Calculated properties

EV93 run on NiCdF6 [No. 148], neutral Ni self-interstitial, calculated in a cell of 32 atoms finished: total spin moment ms of the cell = 4 Bohr magnetons, maximum atom-resolved spin moment = 1.625 Bohr magnetons
r²SCAN run on ordered Ga0.5Al0.5P [No. 5], substitutional Mg on the Al site (site 2 of 4), site fraction 1/8 (remark: doubtful) finished: total spin moment ms of the cell = 0.175 Bohr magnetons, maximum atom-resolved spin moment = 0.037 Bohr magnetons